compound	symmetry	system	theory	remark	result	measured
AgTlTe	Pnma	(010) surface, 7.4 Å film	SevenNet-0 (machine-learned potential)	doubtful: the cells may differ in a second way, such as a distortion that only some of them made, so their differences needn't come from the stated change	surface formation energy 0.17 J/m²	-
ordered Bi2S1.5Te1.5	#8	ultrathin sheet, 1 layer	LDA	doubtful	E_vac − E_CBM 4.51 eV	-
3C-silicon carbide	#216	(1 1 0)-oriented surface, 6.2 Å film, hydrogen-capped	PBEsol	-	calculated minimum vertical band gap 2.334 eV	bulk SiC (3C, F-43m): smallest direct gap = 6.0 eV (298 K)
yttrium niobate	#13	-	vdW-DF-cx	doubtful: it includes the strain energy of another functional's geometry	E_form -3.37 eV/atom	-